DFT results

compound	space group	functional	result
SrPt$_2$SnBi intermetallic	No. 11	r2SCAN+rVV10	interband contribution to ε$_2$ at 0.5 eV 45; interband contribution to ε$_2$ at 0.75 eV 47; interband contribution to ε$_2$ at 1 eV 45; interband contribution to ε$_2$ at 1.25 eV 27; interband contribution to ε$_2$ at 1.5 eV 21; interband contribution to ε$_2$ at 2 eV 14
Ti$_2$ZnGe$_3$ (titanium zinc germanide)	No. 38	r2SCAN meta-GGA	interband contribution to ε$_2$ at 3 eV 19; interband contribution to ε$_2$ at 5 eV 14
Sc4HfN4	I4/m	r2SCAN meta-GGA	interband contribution to ε$_2$ at 3 eV 4.1; interband contribution to ε$_2$ at 5 eV 5.3
Li$_2$LaTa$_2$O$_7$ (lithium lanthanum tantalum oxide)	No. 139	r2SCAN meta-GGA	interband contribution to ε$_2$ at 3 eV 0.09; interband contribution to ε$_2$ at 5 eV 0.20
Ca3PdZn8	R-3m	r2SCAN meta-GGA	interband contribution to ε$_2$ at 0.5 eV 138; interband contribution to ε$_2$ at 0.75 eV 65; interband contribution to ε$_2$ at 1 eV 37; interband contribution to ε$_2$ at 1.25 eV 24; interband contribution to ε$_2$ at 1.5 eV 20; interband contribution to ε$_2$ at 2 eV 17
Pr$_2$Ni$_2$Cd intermetallic	No. 127	r2SCAN meta-GGA	interband contribution to ε$_2$ at 3 eV 11; interband contribution to ε$_2$ at 5 eV 5.7
CaMgIn intermetallic	No. 194	r2SCAN meta-GGA	interband contribution to ε$_2$ at 0.5 eV 27; interband contribution to ε$_2$ at 0.75 eV 17; interband contribution to ε$_2$ at 1 eV 22; interband contribution to ε$_2$ at 1.25 eV 28; interband contribution to ε$_2$ at 1.5 eV 22; interband contribution to ε$_2$ at 2 eV 15
Hf$_3$Ga$_2$Al$_2$ intermetallic	No. 71	r2SCAN meta-GGA	interband contribution to ε$_2$ at 3 eV 17; interband contribution to ε$_2$ at 5 eV 13
MgSc2Zr3N6	C2/m	r2SCAN meta-GGA	interband contribution to ε$_2$ at 0.5 eV 16; interband contribution to ε$_2$ at 0.75 eV 6.4; interband contribution to ε$_2$ at 1 eV 2.8; interband contribution to ε$_2$ at 1.25 eV 1.7; interband contribution to ε$_2$ at 1.5 eV 0.86; interband contribution to ε$_2$ at 2 eV 0.43
Ba4CaSb3O12	Im-3m	r2SCAN meta-GGA	interband contribution to ε$_2$ at 3 eV 0.00; interband contribution to ε$_2$ at 5 eV 1.6
CuAg$_2$Zn$_6$ intermetallic	No. 65	r2SCAN meta-GGA	interband contribution to ε$_2$ at 0.5 eV 106; interband contribution to ε$_2$ at 0.75 eV 61; interband contribution to ε$_2$ at 1 eV 29; interband contribution to ε$_2$ at 1.25 eV 20; interband contribution to ε$_2$ at 1.5 eV 19; interband contribution to ε$_2$ at 2 eV 14
Sc2Rh3Al	Cmmm	r2SCAN meta-GGA	interband contribution to ε$_2$ at 0.5 eV 91; interband contribution to ε$_2$ at 0.75 eV 65; interband contribution to ε$_2$ at 1 eV 43; interband contribution to ε$_2$ at 1.25 eV 29; interband contribution to ε$_2$ at 1.5 eV 24; interband contribution to ε$_2$ at 2 eV 14
YScGeSe	No. 160	r2SCAN meta-GGA	interband contribution to ε$_2$ at 0.5 eV 11; interband contribution to ε$_2$ at 0.75 eV 13; interband contribution to ε$_2$ at 1 eV 13; interband contribution to ε$_2$ at 1.25 eV 15; interband contribution to ε$_2$ at 1.5 eV 14; interband contribution to ε$_2$ at 2 eV 12
Li$_4$Ag$_4$Au intermetallic	No. 139	r2SCAN meta-GGA	interband contribution to ε$_2$ at 3 eV 1.8; interband contribution to ε$_2$ at 5 eV 3.5
Ca$_2$Pt$_4$Al$_3$Sn intermetallic	No. 115	r2SCAN meta-GGA	interband contribution to ε$_2$ at 3 eV 6.6; interband contribution to ε$_2$ at 5 eV 6.3
Y2Pd4Pt2B	I4/mmm	r2SCAN meta-GGA	interband contribution to ε$_2$ at 0.5 eV 58; interband contribution to ε$_2$ at 0.75 eV 39; interband contribution to ε$_2$ at 1 eV 27; interband contribution to ε$_2$ at 1.25 eV 23; interband contribution to ε$_2$ at 1.5 eV 21; interband contribution to ε$_2$ at 2 eV 21
La3Y	Cmmm	r2SCAN meta-GGA	interband contribution to ε$_2$ at 3 eV 8.2; interband contribution to ε$_2$ at 5 eV 2.9
europium polonide (EuPo)	No. 225	r2SCAN+rVV10	interband contribution to ε$_2$ at 3 eV 6.3; interband contribution to ε$_2$ at 5 eV 9.3
Ho$_2$PdGe$_6$ (holmium palladium germanide)	No. 38	r2SCAN meta-GGA	interband contribution to ε$_2$ at 3 eV 17; interband contribution to ε$_2$ at 5 eV 8.0
ZrIn$_2$ intermetallic	No. 141	r2SCAN meta-GGA	interband contribution to ε$_2$ at 3 eV 18; interband contribution to ε$_2$ at 5 eV 12
CaScSb (calcium scandium antimonide)	No. 139	r2SCAN+rVV10	interband contribution to ε$_2$ at 0.5 eV 9.3; interband contribution to ε$_2$ at 0.75 eV 8.0; interband contribution to ε$_2$ at 1 eV 8.4; interband contribution to ε$_2$ at 1.25 eV 8.7; interband contribution to ε$_2$ at 1.5 eV 7.5; interband contribution to ε$_2$ at 2 eV 4.0
MnRuIrAl intermetallic	No. 216	r2SCAN meta-GGA	interband contribution to ε$_2$ at 0.5 eV 28; interband contribution to ε$_2$ at 0.75 eV 12; interband contribution to ε$_2$ at 1 eV 22; interband contribution to ε$_2$ at 1.25 eV 26; interband contribution to ε$_2$ at 1.5 eV 26; interband contribution to ε$_2$ at 2 eV 25
Rh$_6$ZnIn$_5$ intermetallic	No. 65	r2SCAN meta-GGA	interband contribution to ε$_2$ at 3 eV 12; interband contribution to ε$_2$ at 5 eV 8.8
Sc$_2$ZrAl intermetallic	No. 119	r2SCAN meta-GGA	interband contribution to ε$_2$ at 0.5 eV 67; interband contribution to ε$_2$ at 0.75 eV 43; interband contribution to ε$_2$ at 1 eV 30; interband contribution to ε$_2$ at 1.25 eV 32; interband contribution to ε$_2$ at 1.5 eV 31; interband contribution to ε$_2$ at 2 eV 24